Calculated properties

Task: estimate the r2SCAN result for Cu4Al [P21/m].
Answer: PDOS(E_F) of copper 3d orbitals per eV per atom of Cu 0.090 and PDOS(E_F) of aluminum 3p orbitals per eV per atom of Al 0.42

Q: What does r2SCAN give for Sc3AlO [P63/mmc, #194]?
A: The cell volume per atom is 17.1 A^3/atom.

Task: estimate the r2SCAN result for Ca2AuGe3 [Fmmm, #69].
Answer: real dielectric function ε_1(633 nm) 13 and Im(ε) at 633 nm 14

Task: estimate the r2SCAN+rVV10 result for GeSbP [Pm, #6].
Answer: average Bader volume per Ge atom 18.4 Å^3, average Bader volume per Sb atom 32.5 Å^3 and average Bader volume per P atom 25.4 Å^3